DFT results

Crystal; Symmetry; Case; Functional; Remark; Result
ZnPbTe₂; R3̄m, #166; -; PET-OMAD-S (machine-learned potential); -; "shear modulus (VRH average) 17.81 GPa; modulus of elasticity (Hill average) 47.70 GPa; single-crystal elastic constant C11 67.35 GPa; single-crystal elastic constant C12 38.55 GPa; single-crystal elastic constant C13 38.34 GPa; single-crystal elastic constant C33 81.06 GPa"
As₂Se₃; -; freestanding sheet; r²SCAN; -; E_vac − E_CBM 3.93 eV
GaFe₃B; Pm3̄m, #221; in the Fe₃GaN lattice; PBEsol; doubtful; "DOS near E_F (about ±0.2 eV) 0.782 states/eV per atom; degree of spin polarisation around E_F -61.54 %"
MnCo7; P4/mmm; +2% biaxial strain in the (110) plane; PBE; doubtful; strain energy per atom 9.602 meV/atom
Hf₂N₂O; I4/mmm, #139; -; SevenNet-0 (machine-learned potential); -; average volume per atom 17.4 Å3/atom
ordered Si₀.₅Ge₀.₅; I4̄m2, #119; -; GFN1-xTB (tight binding); -; average volume per atom 17.9 Å3/atom
Sc2GaAl3N6; Cm; -; MACE-MPA-0+D3(BJ) (machine-learned potential); -; lowest zone-centre optic mode frequency (negative when imaginary) 133.4 cm⁻¹
Ga₂Y₃N₅; R3̄m, #166; -; MACE-MPA-0 (machine-learned potential); without LO-TO splitting; highest Γ-point phonon frequency 567 cm⁻¹